Calculations on O_i diffusion in hexagonal tantalum(III) nitride (P-6m2, hexagonal) (in the fastest direction, along [001], under 1 bar of O2, as if the solution stayed dilute and no compound formed) with r²SCAN + harmonic transition-state theory (remark: not checked against measurements; a lower path may have been missed) yield a common logarithm of the permeability coefficient in atoms per metre per second at 100 °C of -41.4, a common logarithm of the permeability coefficient in atoms per metre per second at 400 °C of -15.1 and a common logarithm of the permeability coefficient in atoms per metre per second at 800 °C of -2.8.
With r²SCAN + harmonic transition-state theory, we obtain for He_i diffusion in tetragonal copper dialuminide (I4/mcm, tetragonal) (in the fastest direction, along [001], under 1 bar of He, as if the solution stayed dilute and no compound formed) (remark: not checked against measurements) a common logarithm of the permeability coefficient in atoms per metre per second at 100 °C of -23.1, a common logarithm of the permeability coefficient in atoms per metre per second at 400 °C of -5.6 and a common logarithm of the permeability coefficient in atoms per metre per second at 800 °C of 2.5.
Calculations on F_i diffusion in tetragonal Ru2Al3 (I4/mmm, tetragonal) (in the fastest direction, within the (001) plane, under 1 bar of F2, as if the solution stayed dilute and no compound formed) with r²SCAN+rVV10 + harmonic transition-state theory on rescaled r²SCAN geometries and vibrations (remark: not checked against measurements; the barrier differs much at the rougher settings that chose the path; beyond the dilute limit, so only a formal value) yield a common logarithm of the permeability coefficient in atoms per metre per second at 100 °C of 14.1, a common logarithm of the permeability coefficient in atoms per metre per second at 400 °C of 15.8 and a common logarithm of the permeability coefficient in atoms per metre per second at 800 °C of 16.7.
With RPBE + harmonic transition-state theory on rescaled r²SCAN geometries and vibrations, we obtain for P migration by the interstitial mechanism in TiSi2 (Fddd) (at rest P takes a site of Si and pushes that atom out, with a the shortest axis and c the longest, in the fastest direction, along [100], under 1 bar each of PH3 and H2, as if the solution stayed dilute and no compound formed) (remark: not checked against measurements; a lower, broken-up form of the interstitial isn't counted; one saddle of the network is mostly a move of host atoms, with an assumed prefactor; an unconverged hop may be higher) a common logarithm of the permeability coefficient in atoms per metre per second at 100 °C of -11.4, a common logarithm of the permeability coefficient in atoms per metre per second at 400 °C of 3.5 and a common logarithm of the permeability coefficient in atoms per metre per second at 800 °C of 10.5.